Calculations on W$_\text{i}^{0}$ in tungsten molybdenum vanadium selenide (WMo$_{2}$VSe$_{8}$) (space group Pmm2) (relative to the pure elements, supercell of 24 atoms) with DFT-LDA (remark: doubtful: it includes the strain energy of another functional's geometry) yield a defect formation energy of 3.95 eV.
With PET-MAD-S 1.6 (machine-learned potential), we obtain for ordered Mg$_{0.5}$Cd$_{0.5}$Sn$_{4}$Te$_{5}$ (space group P4/m) an energy of formation of -0.36 eV/atom.
Calculations on Hf$_\text{Ti}$ in Ti-Nb-Ga compound TiNb$_{2}$Ga$_{4}$ (space group I4/mmm) (1 in every 4 substituted) with PET-OMat-S (machine-learned potential) yield a substitution energy of -0.46 eV.
Calculations on Te$_\text{S}$ (next to 1 Ag, 2 Cr and 1 Ti) in silver chromium titanium sulfide (AgCrTiS$_{4}$) (space group I2$_{1}$2$_{1}$2$_{1}$) (1 in every 16 substituted) with PBEsol+DMFT yield a largest lasting moment of a d shell in the paramagnet of 3.110 μB and a largest instantaneous moment of a d shell of 3.340 μB.
With SevenNet-0 (machine-learned potential), we obtain for the (1 1 0) surface of Mn-Fe-Pd-Ni compound MnFe$_{2}$PdNi$_{2}$ (space group P4/mmm) (thickness t = 5.5 Å) a surface energy of 1.59 J/m2.
Calculations on the InAlBP$_{3}$(11$\bar{2}$0) surface (space group P3m1) (thickness t = 5.6 Å) with r2SCAN meta-GGA yield a calculated band gap of 0.76 eV.
With WC, we obtain for V$_\text{Mo}^{0}$ (next to 1 Mo and 7 Nb) in Nb-Mo compound Nb$_{4}$Mo$_{5}$ (space group P$\bar{3}$m1) (36 atoms per supercell) a density of states within about 0.4 eV of the Fermi level of 0.650 states/eV per atom.
Calculations on the half-Heusler ZrNiGe(1 1 0) surface (space group F$\bar{4}$3m) (thickness t = 4.1 Å) with HSE06 hybrid DFT yield an electron affinity of 3.34 eV.
With r2SCAN meta-GGA, we obtain for the Mn$_{2}$Ag$_{2}$AsS$_{6}$(1 1 0) surface (space group C2/m) (thickness t = 5.1 Å) (remark: not the ground state) a density of states within about 0.2 eV of the Fermi level of 0.537 states/eV per atom, a spin polarisation near the Fermi level of 60.56 % and a largest spin moment on one atom of 3.705 μB.
Calculations on ordered TiPtGe$_{0.25}$Si$_{0.75}$ (space group R3m) with r2SCANh yield a calculated widest gap near the Fermi level of 1.648 eV and a calculated gap between filled and empty levels of 1.648 eV.
Calculations on V$_\text{Mn}^{0}$ in Mn-Ir-Ga compound MnIr$_{4}$Ga$_{3}$ (space group I4/mmm) (32 atoms per supercell) with r2SCAN meta-GGA yield a density of states within about 0.4 eV of the Fermi level of 0.290 states/eV per atom, a spin polarisation near the Fermi level of 38.86 %, a net spin moment of the cell of 12.74 μB and a largest spin moment on one atom of 3.927 μB.
Calculations on Pt$_\text{Ga}^{0}$ in Fe-Pt-Ga compound FePt$_{2}$Ga (space group I4/mmm) (32 atoms per supercell) with r2SCAN meta-GGA yield a density of states within about 0.4 eV of the Fermi level of 0.497 states/eV per atom, a spin polarisation near the Fermi level of -52.26 %, a net spin moment of the cell of 28.75 μB and a largest spin moment on one atom of 3.298 μB.
With DFT (PBEsol), we obtain for Sc2GeS (space group R-3m) an elastic Debye temperature of 389.5 K.
With HSE06 hybrid DFT, we obtain for Al$_\text{Pt}$ in hafnium platinum silicide (HfPtSi) (space group Pnma) (1 in every 8 substituted) a substitution energy of 2.38 eV.
Calculations on hafnium titanium germanide (Hf$_{2}$TiGe$_{2}$) (space group P4/mbm) with HISS yield a density of states within about 0.2 eV of the Fermi level of 0.506 states/eV per atom.
With DFT (PBEsol), we obtain for a neutral Pd vacancy (next to 2 Au, 8 Pd and 2 Pt) in PtPd6Au (space group P4/mmm) (32-atom cell, from the pure elements) a defect formation energy of 1.29 eV.